CuAl2 (I4/mcm, tetragonal), random distribution of Co on the Cu sublattice, c = 2.9/100 per lattice site, or 9% relative to Cu sites only; GGA-PBEsol; typical Co–Co nearest-neighbor distance 4.67 Å; typical nearest-neighbor distance from Co to Cu 2.43 Å; typical nearest-neighbor distance from Co to Al 2.46 Å; typical Cu–Cu nearest-neighbor distance 2.39 Å; typical nearest-neighbor distance from Cu to Al 2.54 Å; typical Al–Al nearest-neighbor distance 2.71 Å